First-principles data

Task: estimate the rev-vdW-DF2 result for an ordered monolayer of the amine C6H7N (R-NH2 → RNH2*, R = phenyl) on clean rutile TiO$_{2}$(110) slab (2.61 molecules per nm², 1 per cell) (remark: this kind of calculation missed its lab check; sensitive to the slab's thickness).
Answer: ML thickness (top atom of uncoated substrate to top atom of film, leaving out H) 3.2 Å

Q: What does DFT-PBEsol give for Ru occupying Si sites at the (211) twin boundary of C11b WSi$_{2}$ (one solute atom per 0.85 nm²) (remark: not checked against measurements; the solute relaxes over 1 Å off that site)?
A: The min E$_{seg}$ vs. substitutional solute in bulk WSi$_{2}$ (E$_{seg}$ < 0: segregation favored) is -2.60 eV.

Q: What does DFT (r2SCAN) give for the Cl_Mo + H_i defect complex in molybdenum (Mo) [Im$\bar{3}$m] (108-site supercell, 2.17 Å apart, sharing no host neighbours, H beside 3 Mo)?
A: The excess relaxation volume of the pair over the two separated defects combined is 0.4 Å3, the largest displacement among the host lattice atoms is 0.08 Å, the Cl Bader charge is -0.78 e, the d$_{min}$(Cl-Mo) is 2.40 Å, the distance of the chlorine atom from its nominal lattice position is 0.59 Å and the H Bader charge is -0.44 e.

Task: estimate the transition-state theory on RPBE//r²SCAN+rVV10 result for the reaction O-Sb(OEt)2* + H → O-Sb(OEt)* + EtOH (ligand's removal by a hydrogen atom; following O-H* + Sb(OEt)3 → O-Sb(OEt)2* + EtOH; the grafted Sb is bonded to one O of the surface) on α-cristobalite SiO$_{2}$(101) surface with a single-silanol density of 4.9 nm⁻² (1.63 nm² cell) (remark: not checked against measurements; a lower path may exist).
Answer: lg(r/s⁻¹) per free surface site, gas → TS, 1 Torr, 100 °C -1.0, lg(r/s⁻¹) per free surface site, gas → TS, 1 Torr, 200 °C 0.2, lg(r/s⁻¹) per free surface site, gas → TS, 1 Torr, 300 °C 1.0 and lg(r/s⁻¹) per free surface site, gas → TS, 1 Torr, 400 °C 1.6

Q: What does r²SCAN with half a core hole give for an O atom (neighbours Ga at 1.83 Å (which has 4 O), Zn at 1.91 Å (4 O), Zn at 1.91 Å (4 O)) in amorphous Ga-Zn oxide (Ga:Zn = 1:2) (defect-free, quenched sample 7, rearranged to a lower form, 1 eV broadening, energy scale calibrated to ZnO's measured peak) (remark: such values missed their lab check; a learned potential made the glass)?
A: The rising-edge energy at 0.25 Mb in the O K-edge absorption spectrum is 532.26 eV, the O K-edge XAS centroid (528–548 eV) is 539.20 eV, the energy of the 1st of 3 peaks in the oxygen K-edge X-ray absorption spectrum is 536.6 eV, the energy of the 2nd of 3 peaks in the O K-edge XANES is 539.6 eV and the O K-edge XAS peak energy E$_{peak}$ (3rd of 3) is 545.5 eV.

Task: estimate the optB88-vdW//rev-vdW-DF2 result for SiH$_{2}$Cl$_{2}$* → SiH$_{2}$Cl* + Cl* on Co/Si-terminated CoSi(100) with 3.4 preadsorbed CH$_{2}$CHCH$_{2}$ per nm² (1.17 nm² cell) (remark: the same calculation in rev-vdW-DF2 missed its lab check on clean surfaces' barriers; the layer rearranges into a higher form than its reference, and a lower one may exist; the saddle has no imaginary mode on a rigid slab).
Answer: transition-state energy relative to the separately adsorbed products 0.84 eV

Q: What does rev-vdW-DF2 give for SiI3 adsorbed on Si-terminated hexagonal MoSi2(10-11) (remark: the surface itself rearranges; an adsorbate has partly split)?
A: The net atoms-in-molecules (AIM) charge of the adsorbate is -0.45 e, the ΔΦ upon adsorption (1 adsorbate per 1.07 nm²) is -0.31 eV and the highest harmonic vibrational frequency of the adsorbate is 355 cm^-1.

Q: What does DFT-PBEsol give for In diffusion along the Σ7 (21-30)[0001] symmetric tilt grain boundary in hcp Ru (remark: the same calculation in r2SCAN missed its lab check)?
A: The [0001] diffusion activation energy, migration plus any defect formation is 3.73 eV.

Task: estimate the DFT (r2SCAN) result for Ce-alloyed polar Pca2₁ HfO$_{2}$ with Ce on 12.5% of cation sites ((111) film at +2% biaxial strain, one quasi-random Hf28Ce4O64 cell, uniform polarization reversal through the tetragonal structure) (remark: not checked against measurements).
Answer: ferroelectric switching barrier 43.4 meV per formula unit, ΔE between final and initial polarization states, E$_{final}$ − E$_{initial}$, with dopants kept on their original sites -2.4 meV per formula unit and half the switched polarization along c 41.0 μC/cm2

Task: estimate the PBE0-D3(BJ)/SMD//B3LYP-D4 result for F⁻-induced Ga–O bond scission in the Ga$_{2}$O$_{3}$ model cluster GaF$_{2}$(H$_{2}$O)-OGa(OH)$_{2}$(H$_{2}$O) in water (3 further explicit waters, etchant at 1 mol/L, a path on which the metal first binds the new group) (remark: this method missed its lab check; includes the metal's uptake of water; the metal may hold too few waters; forms with a further bridge, which can be much lower, were left out).
Answer: free energy of the pre-reaction complex with respect to the isolated reactants at 25 °C -16.2 kJ/mol, Gibbs free energy of the intermediate (bond intact, new non-water ligand on the metal) relative to the separated reactants at 25 °C -25.8 kJ/mol and Gibbs free energy of the product complex relative to the separated reactants at 25 °C -19.3 kJ/mol

Task: estimate the LAK on r²SCAN geometries result for an O atom (bonded to 3 In and 1 Ga at 1.83 to 2.29 Å) in amorphous InGaZnO_x (In/Ga/Zn molar ratio 3/1/1) (defect-free, quenched sample 8) (remark: such values missed their lab check; a learned potential made the glass).
Answer: ¹⁷O quadrupole coupling constant (C_Q) 2.17 MHz

Task: estimate the DLPNO-CCSD(T)/CBS//B3LYP-D4 plus ωB97M-V/SMD solvation with no outer waters result for the displacement of 2 H$_{2}$O from aqueous [Pd(C$_{2}$O$_{4}$)(H$_{2}$O)$_{2}$] by C$_{2}$O$_{4}$²⁻ to form [Pd(C$_{2}$O$_{4}$)$_{2}$]²⁻ (ligand, in any protonation state: oxalate) (remark: the same calculation in ωB97M-V/SMD missed its lab check; the method's mean absolute error on like measurements is 9.5 log units).
Answer: log stability constant (log₁₀ K) at 25 °C 16.4